{"formula": "monoclinic ZrO₂, space group P21/c, with Si substituted on 6.25% of the cation sublattice", "case": "in-plane lattice fixed to the polar phase's (001) plane at -1% biaxial strain, most stable orientation of this phase, one Zr₃₀Si₂O₆₄ special quasirandom structure", "xc": "r2SCAN+rVV10", "remark": "the monoclinic phase is strongly distorted", "effective number of nearest neighbors of Si": 4.0, "mean interatomic distance from Si to its bonded neighbors [Å]": 1.662, "effective number of nearest neighbors of Zr": 6.5, "mean interatomic distance from Zr to its bonded neighbors [Å]": 2.129, "effective number of nearest neighbors of O": 3.0, "mean interatomic distance from O to its bonded neighbors [Å]": 2.073}
{"formula": "HfO₂:Si (Pca2₁, Si on 6.25% of cation sites)", "case": "in-plane lattice fixed to the polar phase's (111) plane at -1% biaxial strain, most stable orientation of this phase, one Hf₃₀Si₂O₆₄ special quasirandom structure", "xc": "r2SCAN+rVV10", "effective number of nearest neighbors of Si": 4.8, "mean interatomic distance from Si to its bonded neighbors [Å]": 1.751, "effective number of nearest neighbors of Hf": 6.4, "mean interatomic distance from Hf to its bonded neighbors [Å]": 2.111, "effective number of nearest neighbors of O": 3.1, "mean interatomic distance from O to its bonded neighbors [Å]": 2.068}